Computed values

Within r2SCAN+rVV10, the band of the C-H stretch of CH2 bonded to C and N (the higher in wavenumber of 2 such; 3 modes per cell) at the reacting site after the step Si-H* + Hf(NEtMe)4 → Si-Hf(NEtMe)3* + HNEtMe on Si(111):H with one H on every atop site (1.2 nm² cell) (remark: not checked against measurements; this method's intensities are noisy on Si and Ge, and weak ones by twofold or more; the product may have lower forms) is found to have an IR intensity per cell with the field normal to the surface of 3.6 km/mol.
The reaction aniline → NHPh* + H* (by N-H scission) on pristine Pt(111) (1.07 nm² cell) was studied in rev-vdW-DF2//r2SCAN+rVV10 (remark: not checked against measurements; its electronic state is in doubt), where its E(adsorbed products) − E(separated reactants) equals -1.47 eV.
Li2Si [R-3m] (r2SCAN structure) was studied in r2SCAN + Boltzmann transport with a constant mean free path (remark: this method missed its lab check; so anisotropic that a polycrystal's value can lie far from the mean), where its apparent carrier conc. n_Hall at 295 K (from magnitude of avg. RH) equals 1.89 ×10²² cm⁻³ and its Hall mobility at 295 K normalized to a 1 nm mean free path equals 1.43 cm2/V·s.
Within HSE06 on r2SCAN geometries, a Ga atom (bonded to 4 O; 3.96 Å from the defect) at an O vacancy holding one H (charge -1; as H on metal; the missing O was bonded to 3 In and 1 Ga; nearest metals Ga at 1.5 Å, Zn at 1.9 Å, Ga at 2.2 Å, Zn at 3.2 Å and Ga at 3.3 Å) in a-InGaZnO4 (remark: such values missed their lab check; a learned potential made the glass; metals trap two of the electrons, and in HSE06 such forms are almost never as stable as charge +1) is found to have a ⁷¹Ga C_Q of -14.9 MHz.